r2SCAN+rVV10 gives an isolated F atom adsorbed on the basal plane of single-layer 1T-ZrS₂ (remark: may depend on the cell and k-mesh) a shortest distance to an Zr atom at the transition state of the lowest-barrier hop of 2.01 Å, a Δz from the clean surface's topmost atom, at the saddle point of the hop with the lowest activation energy of 0.71 Å, a Bader charge at the transition state of the lowest-barrier hop of -0.72 e and an abs(ms) of the adatom from Hirshfeld partitioning, saddle point of the lowest-barrier hop of 0.03 Bohr magnetons.